{"compound": "hydroxylated α-cristobalite SiO2(101) (single silanols, 4.9 OH/nm²)", "system": "band of the symmetric Si-H stretch of SiH2 bonded to Cl and O (one mode per cell) at the reacting site after the step O-SiMe3* + SiH2Cl2 → O-SiH2Cl* + SiMe3Cl (earlier: SiMe3(NMe2) binds at O-H and loses NMe2 as HNMe2), 1.6 nm² cell", "method": "rev-vdW-DF2", "remark": "not checked against measurements; the product may have lower forms", "integrated IR absorption intensity per cell, polarised along the surface normal [km/mol]": 18}